DFT results

When the (010) surface plane of Y5ScN6 (C2/m, no. 12) (5.1 Å thin film) is calculated with r2SCAN, the E_surf is 2.69 J/m2.
When neutral Va_Mo (8-fold site) in TiMo (Pmmn, no. 59) (32-atom supercell, Ti-rich conditions) is calculated with r²SCAN+SOC (remark: doubtful: it includes the strain energy of another functional's geometry), the defect formation energy is 2.46 eV.
We ran r2SCAN on Au_Mg (site 2 of 3) in Mg3MoO6 (R3, no. 146) (4.76% Au doping) and found that its net μ_spin per cell is 1 μ_B and its largest on-site spin moment is 0.446 μ_B.
We ran PBEsol on a (111) film of platinum (≈9 Å thick, Pt → Co substitution at the outermost Pt sites) and found that its electron work function is 4.86 eV.